First-principles data

At the DFT (r2SCAN) level, the (11-20) face of Li5In4 (P-3m1) (9.4 Å thin film) (remark: doubtful: it includes the strain energy of another functional's geometry) shows a surface energy σ of 0.68 J/m2.
According to DFT (r2SCAN), the (001) face of HfTiSi4 (C2/m) (12.8 Å thin film) (remark: doubtful: it includes the strain energy of another functional's geometry) has a surface energy σ of 1.52 J/m2.
According to r2SCAN+rVV10, the (101) face of ThBiSe (P4/nmm) (11.6 Å thin film) (remark: doubtful: it includes the strain energy of another functional's geometry) has a surface energy σ of 0.65 J/m2.
At the DFT (r2SCAN) level, the (11-20) face of CuAl (R-3m) (4.1 Å thin film) shows a surface energy σ of 1.43 J/m2.
At the TPSS level, the (100) face of ScVGe2 (Pmn2_1) (5.6 Å thin film) (remark: doubtful: it includes the strain energy of another functional's geometry) shows a surface energy σ of 1.27 J/m2.
At the DFT (PBE) level, the (110) surface of Li9Al4 (P-1) (8.7 Å film) shows a surface energy σ of 0.91 J/m2.
At the DFT (PBE) level, the (10-10) face of δ′-NbN (P6_3/mmc) (7.6 Å thin film) (remark: doubtful: it includes the strain energy of another functional's geometry) shows a surface energy σ of 2.18 J/m2.
At the EAM (force field) level, the (001) face of Ru (Fm-3m) (21.0 Å thin film) shows a surface energy σ of 2.87 J/m2.
According to DFT (PBE), the (001) face of rock-salt PbSe (9.2 Å thin film) (remark: doubtful: it includes the strain energy of another functional's geometry) has a surface energy σ of 0.27 J/m2.
According to MEAM (force field), the (110) face of Fe3CoNi2 (Pmmm) (4.1 Å thin film) has a surface energy σ of 2.00 J/m2.
According to MACE-MPA-0 (machine-learned potential), the (11-20) face of 2H-GaP (3.9 Å thin film) has a surface energy σ of 0.64 J/m2. Experimentally, GaP (zinc-blende, F-43m) has a surface energy of 1.9 J/m² ((110) face).
At the DFT (PBE) level, the (100) face of Zr4CAs4 (I4/mmm) (9.3 Å thin film) (remark: doubtful: it includes the strain energy of another functional's geometry) shows a surface energy σ of 0.53 J/m2.
At the DFT (PBE) level, the (010) face of W2Co2BP (Pmn2_1) (5.8 Å thin film) (remark: doubtful: it includes the strain energy of another functional's geometry) shows a surface energy σ of 2.67 J/m2.
At the DFT (PBE) level, the (10-10) surface of MgZrN2 (R-3m) (3.7 Å film) shows a surface energy σ of 2.00 J/m2.
According to SevenNet-0 (machine-learned potential), the (110) face of zinc-blende BP (F-43m) (9.6 Å thin film) has a surface energy σ of 1.27 J/m2.
At the DFT (PBE) level, the (010) face of MgZnO2 (Cmmm) (11.6 Å thin film) (remark: doubtful: it includes the strain energy of another functional's geometry) shows a surface energy σ of 3.10 J/m2.
According to MACE-MPA-0+D3(BJ) (machine-learned potential), the (100) face of SrCaTi2O6 (I-42m) (5.5 Å thin film) has a surface energy σ of 1.15 J/m2.
According to revPBE, the (11-20) face of greenockite (CdS) (6.3 Å thin film) (remark: doubtful: it includes the strain energy of another functional's geometry) has a surface energy σ of 0.34 J/m2.
According to DFT (PBE), the (11-20) surface of AuGaSTe (R3m) (4.3 Å film) has a surface energy σ of 0.03 J/m2.
At the PET-OMat-S (machine-learned potential) level, the (010) face of VWSi4 (Cmmm) (3.9 Å thin film) shows a surface energy σ of 2.18 J/m2.
According to MACE-MPA-0 (machine-learned potential), the (100) surface of RbAuI3 (C2/m) (11.7 Å film) has a surface energy σ of 0.09 J/m2.
According to PET-OMat-S (machine-learned potential), the (110) face of NbCoSn (F-43m) (8.3 Å thin film) has a surface energy σ of 1.89 J/m2.
At the DFT (PBEsol) level, the (11-20) face of TiCrC2 (R-3m) (4.4 Å thin film) (remark: doubtful) shows a surface energy σ of 3.26 J/m2.
At the DFT (r2SCAN) level, the (001) face of B20 AuBe (11.6 Å thin film) shows a surface energy σ of 1.14 J/m2.
According to DFT (PBEsol), the (100) face of Sc5InN6 (C2/m) (14.3 Å thin film) has a surface energy σ of 2.84 J/m2.
At the PET-OMat-S (machine-learned potential) level, the (11-20) surface of CdZnSSe (R3m) (8.0 Å film) shows a surface energy σ of 0.20 J/m2.
At the MS2 level, the (101) face of bct In (16.6 Å thin film) (remark: doubtful: it includes the strain energy of another functional's geometry) shows a surface energy σ of 0.47 J/m2. In experiments on In (I4/mmm), the mean surface energy is 0.63 J/m² (generally measured just below the melting point).
According to DFT (PBE), the (10-10) surface of wurtzite ZnSe (P63mc) (10.5 Å film) has a surface energy σ of 0.28 J/m2. Experiment gives ZnSe (F-43m) a surface energy of 0.6 J/m² ((110) face, fracture energy, fracture experiments).
At the DFT (PBEsol) level, the (110) face of CoNiSi2 (Pmc2_1) (8.2 Å thin film) shows a surface energy σ of 2.04 J/m2.
At the DFT (PBE) level, the (11-20) face of InBP2 (R3m) (7.3 Å thin film) (remark: doubtful: it includes the strain energy of another functional's geometry) shows a surface energy σ of 0.03 J/m2.
According to DFT (r2SCAN), the (100) face of YSc2In2N5 (C2/m) (4.7 Å thin film) has a surface energy σ of 2.38 J/m2.
At the DFT-LDA level, the (100) face of B19 TiPt (Pmma) (9.1 Å thin film) (remark: doubtful: it includes the strain energy of another functional's geometry) shows a surface energy σ of 2.33 J/m2.